Simulation summary

Q: What does GGA-PBE give for tetragonal FeS (No. 119)?
A: The density ρ is 4.351 g cm⁻³, the average nearest-neighbor distance is 2.217 Å, the lattice parameter a is 3.594 Å, the lattice parameter c is 5.193 Å and the mean distance between the iron site and the 4 closest atoms is 2.217 Å.
In the lab, FeS (troilite, P-62c) shows a density of 4.83 g/cm³ (298 K, X-ray cell volume).

Q: What does PET-OMAD-S (machine-learned potential) give for rhombohedral ordered Ga0.5Al0.5P0.5Sb0.5 (No. 160)?
A: The lowest zone-center optical phonon frequency (negative if imaginary) is 57.99 1/cm.